Computed values

Compound  System  Functional  Remark  Mean bond length ⟨r⟩ of the stretching bonds [Å]
OH-terminated α-cristobalite SiO₂(101) with 4.9 single Si-OH groups per nm²  band of the symmetric C-H stretch of CH3 bonded to N (2 modes per cell) at the reacting site after the step O-Hf(C5H5)(NMe2)2* → O-HfH(C5H5)(NMe2)* + MeN=CH2 (earlier: HfCp(NMe2)3 binds at O-H and loses NMe2 as HNMe2), A_cell = 1.6 nm²  PBEsol  the product may have lower forms  1.109